Calculated properties

1. Ac2GaAlO6 [Fm-3m], (211) surface: r2SCAN surface energy 1.47 J/m2
2. potassium titanium nitride (KTi3N4) [P3m1, #156]: r2SCAN density 4.43 g/cm³, cohesive energy 5.77 eV/atom, states at Fermi level 0.28 per eV per atom
3. indium nitride (In3N2) [P3m1, #156]: r²SCAN+rVV10 mean surface energy of the equilibrium shape 0.88 J/m², share of the equilibrium shape on its main form of face 51 %, flatness of the equilibrium shape 2.01, elongation of the equilibrium shape 1, sphericity of the equilibrium shape 0.82, formation energy of a 5 nm particle 0.073 eV per atom
4. copper hafnium iodide (Cu2HfI6) [P21/c, #14]: r²SCAN+D4 formation energy -0.66 eV/atom
5. Pt4Si [I41/amd]: r2SCAN volume 15.4 Å³/atom
6. strontium palladium hydride (Sr2Pd3H9) [P4/mmm, #123]: r2SCAN bulk modulus 85 GPa
7. GeSi3 [R-3m, #166]: HSE06 formation energy 0.01 eV/atom
8. TiNbMn2Si2 [Pmn21]: r2SCAN formation energy -0.62 eV/atom